Simulation summary

Crystal  Symmetry  System  Functional  Remark  Result
wurtzite AlN  P63mc  defect pair of a scandium-on-aluminum substitution and an oxygen-on-nitrogen substitution, charge -1, atom: Sc with 3 N at 2.06 to 2.21 Å and 1 O at 2.08 Å, part of the defect  r2SCAN ΔSCF  such values missed their lab check, which had only other elements  Sc 2p BE shift referenced to the scandium-on-aluminum defect with charge 0 -1.47 eV; initial-state component of the Sc 2p XPS chemical shift, referenced to scandium substituting for aluminum in the 0 charge state -0.70 eV; Sc 2p XPS shift due to final-state effects (referenced to scandium substituting for aluminum in the 0 charge state) -0.77 eV
4H-SiC  P63mc  P on Si's site next to Sc on Si's site, 4H polytype, charge 0, on the Si site with 4 C at 1.88 to 1.89 Å, atom: Sc with 4 C at 2.10 to 2.14 Å, part of the defect  HSE06 ΔSCF on r2SCAN geometries  such values missed their lab check, which had only other elements  Sc 2p BE shift referenced to the scandium-on-silicon defect with charge -1 0.50 eV